DFT results

Task: estimate the LDA result for SnSiGe2O8 (space group C2/c) (remark: doubtful: it includes the strain energy of another functional's geometry).
Answer: energy per atom referenced to the P-1 atomic arrangement 0.147 meV atom⁻¹